Computed values

rev-vdW-DF2 predicts that the Mo_4 cluster on α-cristobalite SiO₂(101) (2.4 OSiMe3/nm², 2.4 OH/nm²) (lowest form found, unreacted with the surface) (remark: the same calculation in r2SCAN+rVV10 missed its lab check; may include a change of the surface itself; an atom lies within the surface; rests on an intact structure that is metastable against reacting with the surface; a cluster reacted with the surface in this method; the flat form may be barely stable, or a saddle; the flat form isn't level) has an energy per atom relative to the bulk metal of 3.48 eV, a binding energy per atom against free atoms (positive if bound) of 3.28 eV and an energy to split into adsorbed clusters of 2 and 2 atoms of 2.62 eV.